Computed values

Task: estimate the DFT (r2SCAN) result for the (001) surface of Hf2Zr8MnSb5 (I422).
Answer: surface energy σ 1.5 J m⁻²

Task: estimate the DFT (r2SCAN) result for the CNb2O24P6Sn (11-26) surface (#146) (remark: perhaps lowered by a distortion).
Answer: surface energy σ 0.9 J m⁻²

Q: What does r²SCAN+rVV10 give for the MgS3Zn2 (13-3) surface (#9)?
A: The surface energy σ is 0.7 J m⁻².

Task: estimate the r²SCAN+rVV10 result for the LiMgPtSb (110) surface (#216).
Answer: surface energy σ 0.6 J m⁻²

Task: estimate the r²SCAN+rVV10 result for the BiRhSm (210) surface (#62).
Answer: surface energy σ 1.1 J m⁻²

Q: What does r²SCAN+rVV10 give for the (11-22) surface of Hf2TaMn3 (P63/mmc)?
A: The surface energy σ is 2.5 J m⁻².

Q: What does DFT (r2SCAN) give for the Ag3AsSe4 (211) surface (#121)?
A: The surface energy σ is 0.3 J m⁻².

Q: What does DFT (r2SCAN) give for the La3O6Sc (0001) surface (#148) (remark: perhaps lowered by a distortion)?
A: The surface energy σ is 1.0 J m⁻².

Task: estimate the DFT (r2SCAN) result for the (010) surface of Ca2Rh3Ge5 (Ibam).
Answer: surface energy σ 1.0 J m⁻²

Task: estimate the DFT (r2SCAN) result for the Ag16Se32Si7Zn8Zr (001) surface (#82).
Answer: surface energy σ 0.4 J m⁻²

Q: What does DFT (r2SCAN) give for the BeHg2Te3 (110) surface (#36)?
A: The surface energy σ is 0.2 J m⁻².

Q: What does DFT (r2SCAN) give for the Al3CoLu2 (10-12) surface (#194)?
A: The surface energy σ is 1.6 J m⁻².

Q: What does DFT (r2SCAN) give for the (20-21) surface of SrPd2Zn3 (P6/mmm)?
A: The surface energy σ is 1.0 J m⁻².

Task: estimate the DFT (r2SCAN) result for the OZr2 (102) surface (#60).
Answer: surface energy σ 1.8 J m⁻²

Q: What does DFT (r2SCAN) give for the Ge7Ir3 (321) surface (#229)?
A: The surface energy σ is 1.0 J m⁻².

Q: What does DFT (r2SCAN) give for the (100) surface of K2Nb5O9 (P4/mmm)?
A: The surface energy σ is 1.1 J m⁻².

Task: estimate the DFT (r2SCAN) result for the Nb2O3 (201) surface (#15).
Answer: surface energy σ 1.7 J m⁻²

Q: What does DFT (r2SCAN) give for the CaGeMg (210) surface (#62)?
A: The surface energy σ is 0.9 J m⁻².

Task: estimate the DFT (r2SCAN) result for the FeSi-type RuSi (210) surface.
Answer: surface energy σ 2.5 J m⁻²

Task: estimate the r²SCAN+rVV10 result for the Hg3Se4Zn (101) surface (#121).
Answer: surface energy σ 0.4 J m⁻²

Task: estimate the DFT (r2SCAN) result for the Co6FeIn3 (010) surface (#11).
Answer: surface energy σ 1.4 J m⁻²

Task: estimate the DFT-PBEsol result for the Au3Ca3In (511) surface (#62).
Answer: surface energy σ 0.8 J m⁻²

Q: What does DFT (r2SCAN) give for the BiPd6Sb (101) surface (#51)?
A: The surface energy σ is 1.1 J m⁻².

Task: estimate the DFT (r2SCAN) result for the Al31GaN32 (110) surface (#215).
Answer: surface energy σ 2.5 J m⁻²

Q: What does DFT (r2SCAN) give for the Al2C2NbTi3 (10-11) surface (#156)?
A: The surface energy σ is 2.3 J m⁻².

Q: What does DFT (r2SCAN) give for the (310) surface of Zr3As (P42/n)?
A: The surface energy σ is 1.8 J m⁻².

Task: estimate the r²SCAN+rVV10 result for the As3Sc4Te (010) surface (#65).
Answer: surface energy σ 0.8 J m⁻²

Q: What does r²SCAN+rVV10 give for the (001) surface of Sr2GaNbO6 (I4/m)?
A: The surface energy σ is 1.5 J m⁻².

Task: estimate the r²SCAN+rVV10 result for the BiGe2La4 (301) surface (#122).
Answer: surface energy σ 1.0 J m⁻²

Task: estimate the r²SCAN+D4 result for the AgAuCl4 (11-2) surface (#15) (remark: perhaps lowered by a distortion).
Answer: surface energy σ 0.2 J m⁻²

Q: What does r²SCAN+rVV10 give for the BaBiLaO6Sr (112) surface (#2)?
A: The surface energy σ is 1.1 J m⁻².

Q: What does DFT (r2SCAN) give for the N3O2Ti8 (20-1) surface (#12)?
A: The surface energy σ is 1.6 J m⁻².